Calculated properties

We ran r²SCAN on Cu3SbTe4 (space group I-42m) and found that its total magnetic moment per atom is 0.00 Bohr magnetons per atom.
We ran r²SCAN on K2O (space group Pnma) and found that its total magnetic moment per atom is 0.00 Bohr magnetons per atom.
We ran r²SCAN on LiBeB4N5 (space group Cmcm) and found that its total magnetic moment per atom is 0.00 Bohr magnetons per atom.
We ran rev-vdW-DF2 on BrCl (space group Cmcm) and found that its total magnetic moment per atom is 0.00 Bohr magnetons per atom.
We ran r²SCAN on Y2BiI (space group R-3m) and found that its total magnetic moment per atom is 0.00 Bohr magnetons per atom.
We ran r2SCAN+rVV10 on SrBiO2Cl (space group P4/mmm) and found that its total magnetic moment per atom is 0.00 Bohr magnetons per atom.
We ran GGA-PBE on Au3InBi2 (space group P3m1) and found that its total magnetic moment per atom is 0.00 Bohr magnetons per atom.
When ScMo3C4 (space group Pm-3m) is calculated with r²SCAN, the total magnetic moment per atom is 0.00 Bohr magnetons per atom.